{"formula": "dhcp palladium (0001) surface", "case": "15.8-Å-thick slab", "xc": "GGA-PBE", "density of states within about 0.2 eV of the Fermi level [states/eV per atom]": 2.358}
{"formula": "LiTiO2", "sg": "I41/amd", "xc": "DFT-LDA", "density of states within about 0.2 eV of the Fermi level [states/eV per atom]": 0.304}
{"formula": "Cu₃Sn", "sg": "#59", "xc": "DFT-LDA", "density of states within about 0.2 eV of the Fermi level [states/eV per atom]": 0.279}
{"formula": "Pb3Si2C", "sg": "I-4m2", "case": "(100) surface, 4.1 Å film", "xc": "DFT-LDA", "density of states within about 0.2 eV of the Fermi level [states/eV per atom]": 0.159}
{"formula": "WMoSi₄ (100) surface", "sg": "#65", "case": "9.0-Å-thick slab", "xc": "rSCAN", "density of states within about 0.2 eV of the Fermi level [states/eV per atom]": 0.421}
{"formula": "Y₂C₂IBr", "sg": "#8", "case": "nanosheet, 1-layer-thick film", "xc": "r²SCAN", "density of states within about 0.2 eV of the Fermi level [states/eV per atom]": 0.287}
{"formula": "TiNbGe₄", "sg": "#22", "xc": "r²SCAN", "density of states within about 0.2 eV of the Fermi level [states/eV per atom]": 0.314}
{"formula": "FeSe", "sg": "P4/nmm", "case": "sheet, 2 layers", "xc": "RPBE", "remark": "doubtful", "density of states within about 0.2 eV of the Fermi level [states/eV per atom]": 0.742}
{"formula": "L12 Fe3Ga", "sg": "Pm-3m", "xc": "GGA-PBE", "density of states within about 0.2 eV of the Fermi level [states/eV per atom]": 0.508, "mean Fermi velocity [10⁵ m/s]": 2.775, "spin polarisation near the Fermi level [%]": -11.32, "largest spin moment on one atom [μB]": 2.324, "experimental value": "Fe3Ga (Fm-3m): ordered moment 1.5 μB (for Fe, 298 K, site A)"}
{"formula": "Ga₂NP", "sg": "#160", "xc": "GGA-PBE", "density of states within about 0.2 eV of the Fermi level [states/eV per atom]": 0.078}
{"formula": "ZrTi2FeNi2", "sg": "P21/m", "case": "(010) surface, 4.1 Å film", "xc": "GGA-PBEsol", "remark": "doubtful", "density of states within about 0.2 eV of the Fermi level [states/eV per atom]": 1.096}
{"formula": "B1 germanium carbide", "xc": "r²SCAN", "density of states within about 0.2 eV of the Fermi level [states/eV per atom]": 0.387, "mean Fermi velocity [10⁵ m/s]": 7.159}
{"formula": "FeAl (iron monoaluminide)", "case": "(110)-oriented film, thickness ~8 Å, Ti replacing the outermost Al atoms", "xc": "r²SCAN", "remark": "doubtful", "density of states within about 0.2 eV of the Fermi level [states/eV per atom]": 0.891, "spin polarisation near the Fermi level [%]": -36.96, "largest spin moment on one atom [μB]": 2.127}
{"formula": "TiSe (titanium monoselenide)", "sg": "#62", "case": "(100) slab, 9.6-Å-thick slab", "xc": "RPBE", "remark": "doubtful: the cells may differ in a second way, such as a distortion that only some of them made, so their differences needn't come from the stated change", "density of states within about 0.2 eV of the Fermi level [states/eV per atom]": 0.784}
{"formula": "Hf2ZrCN2", "sg": "P-3m1", "case": "(10-10) surface, 11.2 Å film", "xc": "GGA-PBEsol", "density of states within about 0.2 eV of the Fermi level [states/eV per atom]": 0.283}
{"formula": "Co₃Cu₂ (001) surface", "sg": "#12", "case": "11.8-Å-thick slab", "xc": "GGA-PBEsol", "density of states within about 0.2 eV of the Fermi level [states/eV per atom]": 1.050, "spin polarisation near the Fermi level [%]": -66.70, "largest spin moment on one atom [μB]": 1.680}
{"formula": "Bi2O2Te", "sg": "I4/mmm", "xc": "GGA-PBEsol", "density of states within about 0.2 eV of the Fermi level [states/eV per atom]": 0.058}
{"formula": "rock-salt hafnium nitride (001) surface", "case": "9.0-Å-thick slab", "xc": "r²SCAN", "density of states within about 0.2 eV of the Fermi level [states/eV per atom]": 0.438}
{"formula": "Fe (iron)", "sg": "#225", "case": "(001) slab, 8.5-Å-thick slab", "xc": "GGA-PBEsol", "remark": "doubtful", "density of states within about 0.2 eV of the Fermi level [states/eV per atom]": 2.257}
{"formula": "FeB-type lanthanum monosilicide (010) surface", "case": "5.9-Å-thick slab", "xc": "GGA-PBE", "density of states within about 0.2 eV of the Fermi level [states/eV per atom]": 1.033}
{"formula": "Ti2Ga", "sg": "P63/mmc", "case": "(10-10) surface, 11.6 Å film", "xc": "GGA-PBEsol", "density of states within about 0.2 eV of the Fermi level [states/eV per atom]": 1.483}
{"formula": "ZrS (zirconium monosulfide)", "sg": "#194", "case": "(101̄0) slab, 11.6-Å-thick slab", "xc": "DFT-LDA", "density of states within about 0.2 eV of the Fermi level [states/eV per atom]": 0.533}
{"formula": "RuIr", "case": "(110)-oriented film, roughly 8 Å in thickness, a {100} face of the cubic parent, outermost iridium substituted with nickel", "xc": "GGA-PBE", "density of states within about 0.2 eV of the Fermi level [states/eV per atom]": 1.431}
{"formula": "LiAg₂", "sg": "#164", "xc": "GGA-PBE", "density of states within about 0.2 eV of the Fermi level [states/eV per atom]": 0.290, "mean Fermi velocity [10⁵ m/s]": 10.94, "shear modulus (Hill average) [GPa]": 20.38, "Young's modulus (Hill average) [GPa]": 54.90, "elastic constant C11 [GPa]": 103.1, "elastic constant C12 [GPa]": 51.75}